Calculated properties

AM05 predicts that a two-dimensional (2D) nanosheet of W2MoS6 (Cm, #8) (2 monolayers) (remark: doubtful) has a CBM depth below vacuum of 4.24 eV.

WC gives a slab cut parallel to the (111) plane of SrH2 (thickness of about 10 Å, with substitution of the outermost H by Br) a CBM depth below vacuum of 4.62 eV.

LDA predicts that a (010)-oriented surface of In2AlPAs2 (Cm, #8) (4.1 Å thick film) has a CBM depth below vacuum of 3.90 eV.

PBEsol predicts that a two-dimensional (2D) nanosheet of PbSnO2 (P2_1/m, #11) (1 ML) has a CBM depth below vacuum of 2.02 eV.

LDA predicts that a two-dimensional (2D) nanosheet of InGa5Se6 (Cm, #8) (1 ML) (remark: doubtful) has a CBM depth below vacuum of 4.11 eV.

r²SCAN+D4 predicts that a two-dimensional (2D) nanosheet of Bi2BrI5 (Cm, #8) (1 ML) (remark: doubtful) has a CBM depth below vacuum of 3.92 eV.

HSE06@PBE gives a (11-20)-oriented surface of MgZnO2 (P-6m2, #187) (7.0 Å thick film) a CBM depth below vacuum of 3.36 eV.

r²SCAN+D3(BJ) gives a two-dimensional (2D) nanosheet of InSb3Te6 (Cm, #8) (1 ML) (remark: doubtful) a CBM depth below vacuum of 4.80 eV.

PBEsol predicts that the (001) surface of monoclinic InGaO3 (C2/m) (11.8 Å film) has a CBM depth below vacuum of 5.96 eV.

PBEsol predicts that a (11-20)-oriented surface of MgZn3O4 (R3m, #160) (8.1 Å thick film) has a CBM depth below vacuum of 4.20 eV.

PBE+D3(BJ) gives a two-dimensional (2D) nanosheet of ScSb3SeTe5 (Cm, #8) (2 monolayers) (remark: doubtful) a CBM depth below vacuum of 4.02 eV.

PBEsol gives a (11-20)-oriented surface of MgScGaO4 (R3m, #160) (4.9 Å thick film) a CBM depth below vacuum of 2.57 eV.

revPBE predicts that the (11-20) surface of Rb4PtPdC4 (P-3m1) (10.7 Å film) has a CBM depth below vacuum of 0.41 eV.

PW91 gives a (10-10)-oriented surface of KAgBr2 (P-3m1, #164) (14.7 Å thick film) a CBM depth below vacuum of 3.25 eV.

PBE gives a (11-20)-oriented surface of CdMnTe2 (P3m1, #156) (6.8 Å thick film) (remark: not the ground state) a CBM depth below vacuum of 4.38 eV.

Measurements on SnS (Pnma) find an electron affinity of 3.65 eV (single crystal, 300 K, XPS and IPES). PBEsol gives a (010)-oriented surface of SnS (Pnma, #62) (8.0 Å thick film) a CBM depth below vacuum of 4.06 eV.

PBE predicts that a (100)-oriented surface of AlGaN2 (P-4m2, #115) (4.7 Å thick film) has a CBM depth below vacuum of 3.91 eV.

PBEsol predicts that a slab cut parallel to the (10-10) plane of ZnS (thickness of about 13 Å, with substitution of the outermost S by Se) has a CBM depth below vacuum of 3.95 eV.

PBEsol+D3(BJ) predicts that a (010)-oriented surface of Cd2SSe (Pmc2_1, #26) (21.9 Å thick film) has a CBM depth below vacuum of 4.60 eV.

optB86b-vdW predicts that a (010)-oriented surface of Ge2STe (Cm, #8) (11.9 Å thick film) has a CBM depth below vacuum of 4.21 eV.

PBEsol gives the (11-20) surface of MgZn2O3 (P3m1) (8.1 Å film) a CBM depth below vacuum of 3.98 eV.

In experiments on PbSe (Fm-3m), the electron affinity is 4.2 eV. PBE gives the (001) surface of rock-salt PbSe (Fm-3m) (12.2 Å film) a CBM depth below vacuum of 3.32 eV.

HSE06@PBE predicts that the (100) surface of GaPSe4 (I-4) (12.0 Å film) has a CBM depth below vacuum of 4.24 eV.

Measurements on BN (cubic, F-43m) find an electron affinity of -0.3 eV. r²SCAN gives a (110)-oriented surface of BN (F-43m, #216) (3.8 Å thick film) a CBM depth below vacuum of 5.38 eV.

PBEsol gives a (11-20)-oriented surface of In2AlAs2Sb (P3m1, #156) (8.7 Å thick film) a CBM depth below vacuum of 3.99 eV.

AM05 gives Te on the Br site (Te(Br)) in a sheet of AuBr (5.56% Te-doped) (remark: doubtful: the cells may differ in a second way, such as a distortion that only some of them made, so their differences needn't come from the stated change) a CBM depth below vacuum of 5.09 eV.

PBE0@PBE predicts that the (010) surface of CaZnF4 (Cmmm) (10.6 Å film) has a CBM depth below vacuum of 2.35 eV.

PBE predicts that a sheet of W3S4Se2 (Cm) (1 layer) (remark: doubtful) has a CBM depth below vacuum of 3.93 eV.

PBEsol+D3(BJ) predicts that a (010)-oriented surface of CdZn2Se3 (Imm2, #44) (18.7 Å thick film) has a CBM depth below vacuum of 4.18 eV.

Experimentally, SiO2 (phase not stated) has an electron affinity of 0.9 eV. PBE gives a (110)-oriented surface of orthorhombic tridymite (SiO2) (C222_1, #20) (13.1 Å thick film) a CBM depth below vacuum of 4.43 eV.

PBE+D3 gives a two-dimensional (2D) nanosheet of BiSbTe3 (R3m, #160) (1 ML) a CBM depth below vacuum of 4.25 eV.

Experiment gives SnO2 (P42/mnm) an electron affinity of 4.8 eV. LDA gives a (001)-oriented surface of cassiterite (SnO2) (4.8 Å thick film) a CBM depth below vacuum of 6.11 eV.